First-principles data

Compound, Symmetry, Case, Theory, Remark, Result
amorphous Al2O3, -, "one H2 molecule, at one cell's bottleneck, in a ring of 5 Al and 5 O atoms, centred 1.83 Å from the nearest atom of the undisturbed glass, closest contact H to O 1.95 Å", r²SCAN+rVV10, not checked against measurements; a learned potential made the glass, "barrier to permeation (highest point of the easiest path through the glass, relative to the free gas) 1.91 eV; barrier to diffusion (highest point of the easiest path through the glass, relative to the lowest site) 1.74 eV; zero-point correction to the barrier to permeation 0.22 eV"
monoclinic zirconium oxide, No. 14, "H-H pair (H(i)–H(i)), in its lowest form at each charge", HSE06, it may have changed its form; not checked against measurements, change in formation energy at +2% biaxial strain in the (001) plane (charge 0) -139 meV
m-phase ZrO2 (P21/c) with a silicon content of 6.25% of all cations, -, "stress-free, one quasi-random Zr30Si2O64 cell", LDA, not checked against measurements, mean optical permittivity 5.16
the reaction SiHBr3* → SiBr3* + H* on Si-terminated hexagonal MoSi2(10-11), -, -, optB88-vdW//rev-vdW-DF2, the same calculation in rev-vdW-DF2 missed its lab check; DFT didn't follow the whole path, activation barrier from the adsorbed reactant 0.33 eV; energy of the transition state relative to the gas-phase reactant -0.30 eV
4H-carborundum, No. 186, "He hopping between interstitial positions, path: the lowest for long-range travel within one plane, charge 0", PBEsol, not checked against measurements, migration barrier 2.05 eV
2H-aluminium nitride, -, "Pd atom occupying an Al lattice site (Pd(Al)), neutral, 3 unpaired electrons, 1e20 defects/cm³, averaged over directions", HSE06 (partly with r²SCAN force constants) + T-matrix and Boltzmann transport, the same calculation in r2SCAN missed its lab check; leaves out scattering by the defect's spin or reorientation, reduction of the lattice thermal conductivity at 300 K 61 %; added thermal resistivity at 300 K 4.5 m K/kW
polar orthorhombic hafnium dioxide, No. 29, "As hopping between interstitial positions, path: the lowest for long-range travel along one line, charge -1", r²SCAN, a rival form or path lies close; not checked against measurements, migration volume (positive if pressure raises the barrier) -3.3 Å³; slope of the migration barrier with tensile biaxial strain in the (001) plane 197 meV/%; slope of the migration barrier with tensile strain under uniaxial stress along [100] 28 meV/%
β-trisilicon tetranitride, -, "vacancy-H pair (V(Si)–H(i)), in its lowest form at each charge", r²SCAN, not checked against measurements, "relaxation volume (charge -3, Fermi level at the valence band top) 5.2 Å³; relaxation volume (charge -3, Fermi level at the conduction band bottom) -1.7 Å³; slope of the formation energy with tensile biaxial strain in the (001) plane (charge -3, Fermi level at the valence band top) -77 meV/%; slope of the formation energy with tensile strain under uniaxial stress along [100] (charge -3, Fermi level at the valence band top, minimum over orientations) -46 meV/%; slope of the formation energy with tensile strain under uniaxial stress along [100] (charge -3, Fermi level at the valence band top, maximum over orientations) 26 meV/%"
Sn at the Σ7 [0001] symmetric tilt grain boundary with (21-30) boundary plane in hcp Ru, -, 1.64 solute atoms per nm², PBEsol, the same calculation in r2SCAN missed its lab check, segregation energy from its most stable site in bulk Ru (negative if bound) (most stable site) -1.64 eV
gaseous SeH(OtBu), -, name: (tert-butoxo)hydridoselenium, ωB97M-V//ωB97X-D3(BJ), -, Se 4p share of the orbital emptied by vertical ionization 85 %; O 2p share of the orbital emptied by vertical ionization 8 %; root-mean-square radius of the orbital emptied by vertical ionization 1.6 Å
Si vacancy defect near the (001) Si/Si4O5N2 interface, -, "5.0 Å into the Si from interface 2, at a site bonded to 4 Si, Fermi level at the VBM of Si, against Si", r²SCAN, one site in one model; a nearby site is lower; a lower state of another sort isn't counted; not checked against measurements, formation energy (charge 0) 2.68 eV
overlayer of I atoms on the mixed Si/Ti termination of C54-type TiSi2(131) (axes chosen so that a < b < c), -, 1.11 nm² cell, harmonic free energies on RPBE//rev-vdW-DF2, "not checked against measurements; rough, and ignores reactions", "equilibrium coverage (200 °C, under 10 Pa of I2) 5.4 per nm²; equilibrium coverage (300 °C, under 10 Pa of I2) 5.4 per nm²; equilibrium coverage (400 °C, under 10 Pa of I2) 5.4 per nm²"
InGaZnO4, P2/m, "Mn on Ga's site, with its cations ordered, net spin 2 μB at charge +2 and 3 μB at charge +1", r²SCAN, "one charge would lose its carrier to a band; such barriers missed their lab check, and real ones can be far lower", classical capture barrier from the configuration-coordinate curves (electron capture at charge +2) 0.17 eV; classical capture barrier from the configuration-coordinate curves (hole capture at charge +1) 0.28 eV
"Hf0.5Zr0.5O2 (polar orthorhombic, No. 29) doped with Ga and Ta on 12.5% and 12.5% of the cation sites respectively", -, "stress-free, one quasi-random Hf12Zr12Ga4Ta4O64 cell, uniform polarization reversal with oxygen crossing the cation planes, through Pbcm", LDA, not checked against measurements, "switching barrier 126.9 meV per formula unit; energy of the reversed state relative to the start, with the dopants left in place 2.2 meV per formula unit; spontaneous polarization (half the charge switched along c) 76.4 μC/cm²"
gas-phase dissociation Mo(allyl)(CO)2⁺ → Mo(CO)2 + allyl⁺, -, -, ωB97M-V//ωB97X-D3(BJ), not checked against measurements; a ground state's spin is unsure, dissociation energy at 0 K 4.40 eV
two-atom system of uncharged Mo and Os in free space, -, "lowest electronic state found, relative to the separate atoms", scalar-relativistic MP2, "not checked against measurements; lacks spin-orbit coupling, which matters here; far from CCSD(T), as second order isn't enough", interaction energy (1.4 Å apart) 21.77 eV; interaction energy (1.5 Å apart) 8.634 eV